Calculated properties

WC run on BeGeN2 (100) surface [Pna21, #33], film 12.9 angstroms in thickness finished: IP = 5.39 eV